At the LDA on r2SCAN+rVV10 geometries level, an isolated slab with 2 metal-atom layers built from bulk P21/c ZrO₂ in the (001) orientation (H₂O coverage of 2 per 27 Å² on each side) (remark: the same calculation in r2SCAN+rVV10 missed its lab check) shows a surface energy (mean of both faces, relative to the crystal and free H2O at 0 K) of -0.39 J m⁻² and a ΔE per adsorbed H₂O with respect to the clean film (negative when adsorption is favored) of -1.991 eV. According to r2SCAN+rVV10, a substrate-free HfO₂ film with a thickness of 7 cation layers, cut parallel to the (010) plane of the polar Pca21 crystal (polar along c, both faces bare) (remark: not checked against measurements) has a surface energy (mean of both faces) of 2.40 J m⁻², a total energy relative to the bulk m-phase (P21/c) of 608.4 meV per cation, a parent bulk phase energy with the monoclinic (P21/c) bulk set to zero of 44.8 meV per cation and a magnitude of the vacuum-level step across the film of 0.21 eV. According to one-shot HSE06 on r2SCAN+rVV10 orbitals and geometries, an isolated slab with 5 metal-atom layers built from bulk P21/c Hf₀.₅Zr₀.₅O₂ in the (111) orientation (alternating Hf/Zr layers, coverage of 6 H₂O per 49 Å² surface cell on each side) (remark: the same calculation in r2SCAN+rVV10 missed its lab check) has a surface energy (mean of both faces, relative to the crystal and free H2O at 0 K) of -0.44 J m⁻² and a ΔE per adsorbed H₂O with respect to the clean film (negative when adsorption is favored) of -0.882 eV.